Computed values

Q: What does r2SCAN give for rhombohedral Ti3W2C5 (space group R-3m) (treated as non-magnetic)?
A: The shear modulus is 227 GPa and the Young's modulus is 551 GPa.

Task: estimate the r2SCAN result for GeAs (space group C2/m).
Answer: shear modulus 18 GPa and Young's modulus 44 GPa

Task: estimate the r²SCAN+rVV10 result for monoclinic Tl2Cu2O3 (space group C2/m).
Answer: shear modulus 21 GPa and Young's modulus 56 GPa

Q: What does r²SCAN+rVV10 give for triclinic KMoO2(AsO4) (space group P-1)?
A: The shear modulus is 23 GPa and the Young's modulus is 58 GPa.

Task: estimate the r²SCAN+U result for orthorhombic FeO(OH) (space group Pca21).
Answer: shear modulus 89 GPa and Young's modulus 224 GPa

Q: What does r²SCAN+rVV10 give for β-V2O5?
A: The shear modulus is 48 GPa and the Young's modulus is 115 GPa.

Task: estimate the r²SCAN+rVV10 result for orthorhombic Na2PtO2 (space group Immm).
Answer: shear modulus 32 GPa and Young's modulus 85 GPa

Task: estimate the r2SCAN result for tetragonal SrPbI (space group P4/nmm).
Answer: shear modulus 16 GPa and Young's modulus 40 GPa